First-principles data

| compound | space group | case | theory | bulk modulus [GPa] | lab value |
|---|---|---|---|---|---|
| Na₃ScCl₆ | No. 14 | - | DFT (PBE) | 21 | - |
| Mo3B2 | Cmmm | - | r2SCAN meta-GGA | 311 | - |
| URu2Si2 | I4/mmm | no spin | r2SCAN meta-GGA | 197 | URu2Si2 (fct, I4/mmm): bulk modulus 137 GPa (adiabatic, approximate) |
| GdAsS | Pnma | - | r2SCAN meta-GGA | 85 | - |
| W₄Re₂BC₄ | No. 166 | spin-restricted | r2SCAN meta-GGA | 388 | - |
| cubic Laves phase LaAl₂ | - | - | r2SCAN meta-GGA | 70 | bulk modulus 69 GPa |
| GdAl2C | R-3m | - | r2SCAN meta-GGA | 86 | - |
| LaMgZn2 | Fm-3m | - | r2SCAN meta-GGA | 57 | - |